optB88-vdW run on LuSe5 [Cmcm], in the unit cell of ScSe5 finished: electronic density of states near the Fermi level (within about 0.4 eV) = 0.376 states/eV per atom
HSE06 hybrid DFT run on Ga8RuU2 [P4/mmm], under uniaxial strain of +1.6% in the [001] direction (remark: not the ground state) finished: theoretical Eg = 0.00 eV
HSE06 hybrid DFT run on V2WO6 [C2], spins antiparallel between neighbouring (110) planes finished: total magnetic moment per atom = 0.00 Bohr magnetons per atom
DFT (PBEsol) run on AlHf7C2N2 [Pmm2] finished: electronic density of states near the Fermi level (within about 0.4 eV) = 0.482 states/eV per atom
PET-OMat-S (machine-learned potential) run on RhMoTi2 [Fm-3m] finished: longitudinal wave velocity of the polycrystalline aggregate = 5.906 km/s, transverse acoustic velocity vT in polycrystalline form = 2.989 km/s, Debye temperature from elastic constants = 402.6 K
r2SCAN meta-GGA run on InZnAsTe [R3m] finished: hole effective mass (harmonic mean over directions) = 0.321 m₀
MACE-MPA-0 (machine-learned potential) run on Al4V5 [I4/mmm] finished: B0 = 117 GPa
HSE06 hybrid DFT run on Ag2HgGeS4 [I-42m] finished: theoretical Eg^dir = 1.309 eV
PBEsol+SOC run on Cu11Rh [C2/m] finished: electronic density of states near the Fermi level (within about 0.4 eV) = 0.394 states/eV per atom
EV93 run on AgCuAl2O4 [P-6m2] finished: theoretical Eg = 1.13 eV
SevenNet-0 (machine-learned potential) run on TiCaSeO6 [P-31m] finished: GH = 29.43 GPa, modulus of elasticity (Hill average) = 78.77 GPa, largest normal-mode wavenumber at the simulation cell's Brillouin-zone center = 713.9 cm^-1, ΔE vs. P312 order = 176.2 meV per atom, ν_VRH = 0.338, longitudinal wave velocity of the polycrystalline aggregate = 5.674 km/s
optB88-vdW run on Co4AgAl5 [P4/mmm] (remark: doubtful) finished: electronic density of states near the Fermi level (within about 0.2 eV) = 0.507 states/eV per atom
HSE06 hybrid DFT run on Al5NPAs3 [Imm2] finished: theoretical Eg = 1.76 eV
DFT (PBEsol) run on AlNi2Mg2 [Immm], sheared by +2.25% between the [001] and [100] axes finished: electronic density of states near the Fermi level (within about 0.2 eV) = 0.443 states/eV per atom, energy difference ΔE with respect to the unstrained lattice = 1.175 meV per atom, shear stress = 1.093 GPa
DFT-LDA run on C4H7I2NS2 [Cc] (remark: doubtful) finished: hole effective mass (harmonic mean over directions) = 3.495 m₀
BEEF-vdW run on Na2Zn2GeSn [P-6m2] finished: formation energy from the elements = -0.07 eV atom⁻¹
DFT-LDA run on Al4CdSb4Se [R3m], under uniaxial strain of -2.4% in the [11-20] direction finished: electron effective mass m* = 0.09 m₀
r2SCAN+D3(BJ) run on SnTaZrS6 [Cm], (001)-plane biaxial strain: -0.5% finished: theoretical Eg = 0.00 eV
rSCAN run on Zr3Hf2N4 [P-3m1], (0001)-plane biaxial strain: +3% (remark: doubtful: the average over energy may be far from the value at the Fermi level itself, and can even change the other way) finished: electronic density of states near the Fermi level (within about 0.2 eV) = 0.423 states/eV per atom
HSE06 hybrid DFT run on Al2Ca [R-3m] (remark: doubtful: it includes the strain energy of another functional's geometry) finished: formation energy from the elements = 0.05 eV atom⁻¹; vs expt.: Al2Ca (Fd-3m): formation enthalpy -100 kJ/mol
r2SCAN meta-GGA run on VMgSe2 [C2/m] finished: mean atomic volume = 19.6 A^3/atom
r2SCAN meta-GGA run on Mg8Al [I4/mmm] finished: formation energy from the elements = 0.02 eV atom⁻¹
r2SCAN meta-GGA run on Sr2TeSe2 [I4/mmm] finished: hole effective mass (harmonic mean over directions) = 0.593 m₀, median optical excitation energy = 4.328 eV
DFT (PBEsol) run on InRbP [C2/m] finished: hole effective mass (harmonic mean over directions) = 0.487 m₀, GH = 19.42 GPa, modulus of elasticity (Hill average) = 47.53 GPa, ν_VRH = 0.223, longitudinal wave velocity of the polycrystalline aggregate = 3.463 km/s
rev-vdW-DF2 run on VRuCoSi3 [Pmm2] finished: electronic density of states near the Fermi level (within about 0.2 eV) = 0.536 states/eV per atom
GFN1-xTB (tight binding) run on Pd7Ta [Fm-3m] finished: longitudinal wave velocity of the polycrystalline aggregate = 4.368 km/s, transverse acoustic velocity vT in polycrystalline form = 2.095 km/s, Debye temperature from elastic constants = 283.1 K
HSE06 hybrid DFT run on Zn2HgMg3S6 [P1], ordered Cm structure with 40% unlike-atom pairs (remark: doubtful: it includes the strain energy of another functional's geometry) finished: energy relative to the Cm ordering with 33% unlike pairs = 0.285 meV per atom
r2SCAN meta-GGA run on Ni2Co4Nb5Mo [Imm2] finished: electronic density of states near the Fermi level (within about 0.4 eV) = 0.768 states/eV per atom, spin polarization near EF = 18.20 %, highest spin moment of any atom = 1.358 μB
WC run on Al3MnNi2Y3 [P-62m], spin-parallel state finished: total magnetic moment per atom = 0.32 Bohr magnetons per atom
PET-OMAD-S (machine-learned potential) run on Mg2YAl [Fm-3m] finished: frequency of the lowest Γ-point optical mode (negative values denote imaginary frequencies) = 154.6 cm^-1
r2SCAN meta-GGA run on Cu5S4Te [I-4] finished: crystallographic density Dx = 5.139 g/cm^3, average nearest-neighbor distance ⟨dNN⟩ = 2.263 Å, lattice parameter along the a axis = 8.381 Å, unit-cell parameter c = 5.277 Å, mean bond length between the Cu site and its 4 nearest neighbours = 2.299 Å
PET-OMat-S+D3(BJ) (machine-learned potential) run on Ga2Al2S5Se [C2] finished: formation energy from the elements = -0.84 eV atom⁻¹